Computed values

hydroxylated (-111) surface of monoclinic HfO2 with 2.3 terminal and 2.3 bridging OH groups per nm², surface Hf atom (bonded to 6 O, and to F of the adsorbate; 1.5 Å below the adsorbate-free surface's top heavy atom) beside reacted SF4 (split into F3S (on O) and F (on Hf)), at a coverage of 0.76/nm²; r2SCAN+rVV10 (remark: other products may be lower); distance from Hf to its nearest bonded O neighbour: 2.08 Å; longest Hf–O bond length: 2.31 Å; distance from surface Hf to the bonded F atom of the adsorbate: 1.97 Å